First-principles data

crystal & space group & system & functional & remark & ΔE$_{f}$ [eV] \\
\hline
ordered Sn$_{0.0625}$Ge$_{0.5625}$Si$_{0.375}$ & P3m1, No. 156 & neutral point defect Vac$_{Si}$ (site 5 of 6), 48-atom cell, μ$_{i}$ = μ$_{i}$(pure element) & DFT-PBE & doubtful & 2.87 \\
barium metaplumbate (BaPbO$_{3}$) & Imma, No. 74 & neutral point defect Vac$_{O}$ (4-fold site), 30-atom cell, μ$_{i}$ = μ$_{i}$(pure element) & DFT-r2SCAN & - & 1.85 \\
Mn$_{3}$Co$_{2}$Ni$_{7}$ & P2/m, No. 10 & neutral point defect Vac$_{Ni}$ (site 4 of 5), 24-atom cell, μ$_{i}$ = μ$_{i}$(pure element) & DFT-r2SCAN & - & 1.96 \\
Mg$_{3}$Cd$_{3}$S$_{3}$Te$_{2}$Se & P31m, No. 157 & neutral point defect Se$_{Te}$, 36-atom cell, μ$_{i}$ = μ$_{i}$(pure element) & DFT-PBE & - & -0.74 \\
WMoSe$_{2}$Te$_{2}$ & P$\bar{6}$m2, No. 187 & neutral point defect Mo$_{W}$, 24-atom cell, μ$_{i}$ = μ$_{i}$(pure element) & rev-vdW-DF2 & - & -0.43 \\
rhombohedral antimony triselenide & - & neutral point defect Vac$_{Sb}$, supercell of 35 atoms, under selenium-rich conditions & SevenNet-l3i5 (machine-learned potential) & doubtful: it includes the strain energy of another functional's geometry & 0.12 \\
BiSbSeTe$_{2}$ & - & neutral point defect Vac$_{Te}$ (site 3 of 4) in a sheet, 20-atom cell, μ$_{i}$ = μ$_{i}$(pure element) & DFT-r2SCAN & - & 1.60 \\
InGaO$_{3}$ & P6$_{3}$/mmc, No. 194 & neutral point defect In$_{Ga}$, 30-atom cell, μ$_{i}$ = μ$_{i}$(pure element) & DFT-PBE & - & 1.06 \\
W4Se7Te & P3m1 & neutral Se vacancy (site 2 of 7), 36-atom cell, from the pure elements & MACE-MPA-0+D3(BJ) (machine-learned potential) & - & 3.26 \\
ZnAlInSe$_{4}$ & I$\bar{4}$, No. 82 & neutral point defect In$_{Al}$, 35-atom cell, μ$_{i}$ = μ$_{i}$(pure element) & DFT-r2SCAN & - & 0.86 \\
BiSb$_{3}$Se$_{3}$Te$_{3}$ & P1, No. 1 & neutral point defect Se$_{Sb}$ (next to 3 Se and 3 Te), 30-atom cell, μ$_{i}$ = μ$_{i}$(pure element) & r2SCAN+D3(BJ) & - & 1.38 \\
niobium phosphide (NbP) & I4$_{1}$md, No. 109 & neutral point defect Vac$_{Nb}$, supercell of 36 atoms, under phosphorus-rich conditions & PET-MAD-S 1.6 (machine-learned potential) & - & 1.06 \\
Li$_{16}$Nb$_{2}$N$_{8}$O & R$\bar{3}$, No. 148 & neutral point defect O$_{i}$, 27-atom cell, μ$_{i}$ = μ$_{i}$(pure element) & DFT-PBE & - & -0.50 \\
Cu2GaAlO4 & C2/m & neutral Al vacancy, under +2.4% of biaxial strain in the (10-10) plane, 32-atom cell, from the pure elements & DFT-PBEsol & - & 9.51 \\
GeBi$_{2}$Te$_{4}$ & - & neutral point defect Bi$_{Ge}$ in a sheet, 28-atom simulation cell, biaxially strained in-plane by +1%, relative to the pure elements & DFT-r2SCAN & doubtful: it includes the strain energy of another functional's geometry & 0.07 \\
ordered In$_{0.25}$Al$_{0.75}$N & P3m1, No. 156 & neutral point defect Vac$_{In}$, 32-atom cell, μ$_{i}$ = μ$_{i}$(pure element) & MACE-MPA-0 (machine-learned potential) & - & 4.53 \\
In$_{3}$NPAs & P3m1, No. 156 & neutral point defect Vac$_{N}$, 24-atom cell, μ$_{i}$ = μ$_{i}$(pure element) & DFT-r2SCAN & - & 0.28 \\
rock salt hafnium nitride & - & neutral point defect C$_{i}$, supercell of 32 atoms, under nitrogen-rich conditions & DFT-PBEsol & - & 4.44 \\
MgCdZnS$_{3}$ & P3m1, No. 156 & neutral point defect Vac$_{Zn}$, 24-atom cell, μ$_{i}$ = μ$_{i}$(pure element) & PET-OMat-S (machine-learned potential) & - & 4.05 \\
scandium aluminate (ScAlO$_{3}$) & R3c, No. 161 & neutral point defect H$_{i}$, 70-atom cell, μ$_{i}$ = μ$_{i}$(pure element) & RPBE & doubtful: it includes the strain energy of another functional's geometry & 3.58 \\
Zn$_{4}$TeSe$_{2}$S & P$\bar{4}$2m, No. 111 & neutral point defect S$_{Se}$, 32-atom cell, μ$_{i}$ = μ$_{i}$(pure element) & PET-OMAD-S (machine-learned potential) & - & -0.22 \\
BeTiCTe & R3m, No. 160 & neutral point defect Vac$_{Be}$, 28-atom cell, μ$_{i}$ = μ$_{i}$(pure element) & PET-OMAD-S (machine-learned potential) & - & 0.27 \\
CaCu$_{2}$O$_{3}$ & Pmmn, No. 59 & neutral point defect Vac$_{Cu}$, 24-atom cell, μ$_{i}$ = μ$_{i}$(pure element) & DFT-PBE & - & 1.11 \\
spinel germanium nitride & - & neutral point defect Vac$_{Ge}$ (6-fold site), supercell of 28 atoms, under nitrogen-rich conditions & DFT (LDA) & doubtful: it includes the strain energy of another functional's geometry & 7.51 \\
NbWS$_{2}$Se$_{2}$ & P$\bar{6}$m2, No. 187 & neutral point defect Vac$_{Se}$, 24-atom cell, μ$_{i}$ = μ$_{i}$(pure element) & optB88-vdW & doubtful: it includes the strain energy of another functional's geometry & 1.93 \\
cobalt aluminide (CoAl) & R$\bar{3}$m, No. 166 & neutral point defect Vac$_{Co}$, supercell of 32 atoms, under aluminum-rich conditions & SevenNet-l3i5 (machine-learned potential) & - & 0.50 \\
MgGa$_{2}$GeN$_{4}$ & I$\bar{4}$, No. 82 & neutral point defect Vac$_{Ge}$, 40-atom cell, μ$_{i}$ = μ$_{i}$(pure element) & MACE-MPA-0 (machine-learned potential) & - & 8.42 \\
hexagonal nickel nitride & - & neutral point defect N$_{i}$, supercell of 24 atoms, under nickel-rich conditions & vdW-DF2 & doubtful: it includes the strain energy of another functional's geometry & 3.48 \\
GeSi$_{2}$C$_{2}$Sn & P3m1, No. 156 & neutral point defect H$_{i}$, 24-atom cell, μ$_{i}$ = μ$_{i}$(pure element) & DFT-PBE & doubtful: it includes the strain energy of another functional's geometry & 0.41 \\
CsCl-type CoFe & - & neutral point defect B$_{i}$, supercell of 32 atoms, under cobalt-rich conditions & DFT-PBEsol & - & 1.08 \\
ordered Mo$_{0.5}$W$_{0.5}$S$_{2}$ & P$\bar{6}$m2, No. 187 & neutral point defect Vac$_{W}$, 24-atom cell, μ$_{i}$ = μ$_{i}$(pure element) & PBE+D3(BJ) & - & 6.43 \\
Cu3NbSe3S & R3m & neutral Nb vacancy, 32-atom cell, from the pure elements & PW91 & doubtful: it includes the strain energy of another functional's geometry & 5.33 \\